According to r2SCAN, Ra3Sc2UO9 (space group P-3m1, trigonal) has a computed band gap of 1.93 eV.
At the HSE06 level, C14H22N8O12 (space group P-1, triclinic) shows a computed band gap of 4.37 eV.